Simulation summary

* CsAg₃Se₂ (cesium silver selenide) in No. 164: r2SCAN (remark: without LO-TO splitting) highest optical phonon frequency at Γ 264 cm⁻¹
* Ir₄In₄AlB (iridium indium aluminum boride) in No. 12: PBEsol (remark: without LO-TO splitting) highest optical phonon frequency at Γ 670 cm⁻¹